Calculations on the (10-10) surface of Zr6ZnSb2 (P-62m) (6.6 Å film) with r²SCAN+SOC yield a work function of 3.7 eV.
Calculations on a SrPd₂Al(010) slab (Pmmn, no. 59) (film 3.4 angstroms in thickness) with mBEEF (remark: doubtful: it includes the strain energy of another functional's geometry) yield a surface energy of 1.2 J/m2.
Calculations on cubic SnO₂ (Pa-3, no. 205) with M05-2X (remark: doubtful) yield an extinction coefficient at 589 nm of 0.000.
Calculations on RuCoGa₂ (Fm-3m, no. 225) with DFT (r2SCAN) yield a lattice constant a of 5.859 Å, a density of 9.891 g/cm³, a mean distance to the nearest neighbour of 2.537 Å and a shortest distance between two atoms of 2.537 Å.
Calculations on TaFe (Pm-3m) with DFT (PBEsol) yield a density of states within about 0.4 eV of the Fermi level of 0.818 states/eV per atom, a spin polarisation near the Fermi level of 56.88 % and a largest spin moment on one atom of 1.092 μB.
With hybrid DFT (HSE06), we obtain for a Cu₂GeSe₃(100) slab (Cmc2₁, no. 36) (film 17.5 angstroms in thickness) a theoretical band gap of 1.2 eV. As measured, bulk Cu2GeSe3 (Imm2) has a band gap of 0.78 eV (direct).
Calculations on a Hf₂Zn(100) slab (I4/mmm, no. 139) (film 9.6 angstroms in thickness) with DFT (PBEsol) yield a density of states within about 0.2 eV of the Fermi level of 0.951 states/eV per atom.
With optB88-vdW, we obtain for ordered In₀.₂Al₀.₈As₀.₂P₀.₂Sb₀.₆ (Cm, no. 8) (remark: doubtful) a hole mass (harmonic mean over directions) of 0.196 m_e.
Calculations on the (010) surface of Mg8Ag2In (Imm2) (21.3 Å film) with optB86b-vdW yield a density of states within about 0.2 eV of the Fermi level of 0.386 states/eV per atom.
With DFT-LDA, we obtain for Ca substituting for Sr (16-fold site) in Sr3Ag9Zn2 (Immm) (16.7% Ca) a density of states within about 0.4 eV of the Fermi level of 0.379 states/eV per atom.
With r²SCAN+D3(BJ), we obtain for a FrVTe₂(001) slab (C2/c, no. 15) (film 8.5 angstroms in thickness) an electron affinity of 4.0 eV.
With DFT (PBEsol), we obtain for a (001) film of NiCuTe (≈12-Å-thick layer, indices in the ordered crystal's lattice basis) a theoretical band gap of 0.0 eV.
With hybrid DFT (HSE06), we obtain for BeZnHg3Te5 (P1) a formation energy of -0.4 eV/atom.
With DFT (r2SCAN), we obtain for a Ge substitutional on P in In₂GaPAs₂ (P1, no. 1) (substituted fraction x = 1/6) a theoretical widest gap near the Fermi level of 0.440 eV and a theoretical gap between filled and empty levels of 0.000 eV.
Calculations on neutral antisite Pt on the Se sublattice (site 4 of 4) in Hf₃PtSe₈ (P-3m1, no. 164) (48 atoms per supercell, pure elements as reference) with HSE06+D3(BJ) (remark: doubtful: it includes the strain energy of another functional's geometry) yield a formation energy of 2.2 eV.
Calculations on NiTe₅ (P2/m, no. 10) with SevenNet-l3i5 (machine-learned potential) (remark: doubtful: it relaxed to a cell whose proportions differ from the given one's by over 8%) yield a volume of 31 Å³/atom.
With hybrid DFT (HSE06), we obtain for Pb substituting for Tl in Tl3TaS4 (I-43m) (1 in 12) (remark: doubtful: it includes the strain energy of another functional's geometry) a substitution energy of 1.5 eV.
With optB88-vdW, we obtain for a Ba₂MgSO₆(110) slab (Fm-3m, no. 225) (film 11.0 angstroms in thickness) an electron affinity of 3.5 eV.
Calculations on Ru₃RhAl₄ (I4/mmm, no. 139) with r²SCAN+D3(BJ) yield a density of states within about 0.2 eV of the Fermi level of 0.534 states/eV per atom.
With HISS, we obtain for Ni₂Sn (P6₃/mmc, no. 194) a density of states within about 0.2 eV of the Fermi level of 0.371 states/eV per atom.
With DFT-LDA, we obtain for a Fe substitutional on Ge in scheelite-type ZrGeO₄ (substituted fraction x = 1/8) (remark: doubtful: it includes the strain energy of another functional's geometry) a substitution energy of 2.5 eV.
Calculations on NbMo₃W₂CN₅ (Pm, no. 6) with r²SCAN+SOC yield a theoretical band gap of 0.0 eV.
With r²SCAN+rVV10, we obtain for a Sb substitutional on Si in Nb₂MnSi₂ (P4/mbm, no. 127) (substituted fraction x = 1/12) (remark: not the ground state; doubtful: it includes the strain energy of another functional's geometry) a substitution energy of 2.4 eV.
With DFT (PBEsol), we obtain for a Ta₂Mo₂C₃(001) slab (C2/m, no. 12) (film 15.6 angstroms in thickness) a work function of 3.9 eV.
Calculations on Co substituting for Fe in Ti2MnFePt2Al2 (P-4m2) (1 in 4) with DFT (PBEsol) yield a substitution energy of -0.1 eV.
With r²SCAN+SOC, we obtain for a neutral N monovacancy (next to 1 Hf and 5 Zr) in HfZr₄MoN₆ (Pm, no. 6) (cell size N_atoms = 24) a density of states within about 0.4 eV of the Fermi level of 0.384 states/eV per atom.
With DFT (r2SCAN), we obtain for a Hf substitutional on Ti in beta-Ti₃Au (Pm-3n, no. 223) (substituted fraction x = 1/24) a lattice constant a of 5.101 Å, a mean distance from the doped site to its 14 nearest neighbours of 2.994 Å and a change in volume per atom of 1.000 %.
Calculations on a CaMgLa₂(110) slab (P4/mmm, no. 123) (film 14.1 angstroms in thickness) with DFT-LDA (remark: doubtful: it includes the strain energy of another functional's geometry) yield a surface energy of 0.8 J/m2.
Calculations on a sheet of MgPbBr₄ (P2/m, no. 10) (1L) with r²SCAN+rVV10 yield a cleavage energy of 0.2 J/m2.
With DFT (r2SCAN), we obtain for HfZrCN (P4mm, no. 99) a density of states within about 0.4 eV of the Fermi level of 0.227 states/eV per atom.
Calculations on a (010) film of Ti₅TaCo₆ (t_film ≈ 12 Å, surface ∥ parent {110}_cubic) with DFT (PBEsol) yield a work function of 4.2 eV.
With DFT (r2SCAN), we obtain for Ag7Cu (Cmmm) a formation energy of 0.0 eV/atom.